Computed values

Task: estimate the r²SCAN result for an O atom (neighbours Ga at 1.81 Å (which has 4 O), Zn at 1.98 Å (4 O), In at 2.10 Å (5 O); 3.25 Å from the defect) at an O vacancy (charge +1; the missing O was bonded to 2 In and 1 Ga; nearest metals Ga at 1.7 Å, In at 1.9 Å, In at 2.4 Å, Zn at 3.2 Å and Zn at 3.3 Å) in amorphous InGaZnO4 (cooled at 3 K/ps) (remark: a learned potential made the glass; this form is never the stable one in HSE06).
Answer: net s spin on the atom (in its PAW sphere) 0.005 electrons and net p spin on the atom (in its PAW sphere) 0.060 electrons

Task: estimate the LAK on r2SCAN geometries result for an H atom (neighbours Ga at 1.52 Å (which has 4 O); nearest O at 2.35 and 2.52 Å) at an O vacancy holding one H (charge 0; as H on metal; the missing O was bonded to 3 Ga; nearest metals Ga at 1.8 Å, Ga at 1.8 Å, Ga at 2.5 Å, Ga at 3.1 Å and Ga at 3.4 Å) in Ga2O3 in the amorphous phase (remark: a learned potential made the glass; this form is never the stable one in HSE06).
Answer: net s spin on the atom (in its PAW sphere) 0.008 electrons